Computed values

r2SCAN+rVV10 gives the hexagonal Zr(0001)/cubic SrTiO3(100) interface (remark: this method failed a lab check: work of separation) an interface separation energy of 2.94 J m⁻².
r2SCAN+rVV10 gives the hexagonal Nb5N6(0001)/marcasite-type NiSb2(101) interface an interface separation energy of 1.88 J m⁻², a smallest cross-interface atomic separation of 2.55 Å and a ΔΦ (film relative to the substrate) of -1.26 eV.
r2SCAN+rVV10 gives I4/mmm WSi2(001) on C2/c LiTa3O8(010) (remark: this method failed a lab check: work of separation) an interface separation energy of 1.53 J m⁻².
r2SCAN+rVV10 gives a stack of two TaNi2S3 monolayers (remark: this method failed a lab check: work of separation) a separation work of 0.348 J m⁻².
r2SCAN+rVV10 predicts that the tetragonal BaWO4(001)/monoclinic ZnAs2(100) interface has an interface separation energy of 0.53 J m⁻², a smallest cross-interface atomic separation of 2.11 Å and an interface dipole barrier of -1.20 eV.
r2SCAN+rVV10 predicts that Pd(001) on a CaF2(110) substrate (remark: this method failed a lab check: a work of adhesion's change between two substrates) has a work of interfacial separation per unit area of 0.69 J m⁻², a work of adhesion Wad (at most 2γ_metal) of 0.69 J m⁻² and a Young's contact angle of 132 degrees.
r2SCAN+rVV10 predicts that the MAX-phase Ti2GaN(0001)/trigonal IrGe4(0001) interface has an interface separation energy of 4.22 J m⁻², a smallest cross-interface atomic separation of 2.55 Å and a ΔΦ (film relative to the substrate) of 0.33 eV.
r2SCAN+rVV10 gives the orthorhombic LaYO3(100)/orthorhombic BiInO3(010) interface an interface separation energy of 2.19 J m⁻², a smallest cross-interface atomic separation of 2.12 Å and an interface dipole barrier of -0.60 eV.
r2SCAN+rVV10 gives Fm-3m Ca(100) on Fd-3m LaMg2(100) an interface separation energy of 1.22 J m⁻², a smallest cross-interface atomic separation of 3.10 Å and a ΔΦ (film relative to the substrate) of -0.47 eV.
r2SCAN+rVV10 gives Ir(111) on a MoSi2(101) substrate (remark: this method failed its lab check) a work of interfacial separation per unit area of 4.43 J m⁻², a work of adhesion Wad (at most 2γ_metal) of 4.43 J m⁻² and a Young's contact angle of 58 degrees.
r2SCAN+rVV10 predicts that P63/mmc SrCuAs(0001) on P63/mmc MoS2(0001) has an interface separation energy of 0.84 J m⁻², a smallest cross-interface atomic separation of 2.94 Å and an interface dipole barrier of -2.29 eV.
r2SCAN+rVV10 gives Pd(111) on Li2CO3(001) (zabuyelite structure) (remark: this method failed a lab check: a work of adhesion's change between two substrates) a work of interfacial separation per unit area of 0.52 J m⁻², a work of adhesion Wad (at most 2γ_metal) of 0.52 J m⁻² and a Young's contact angle of 137 degrees.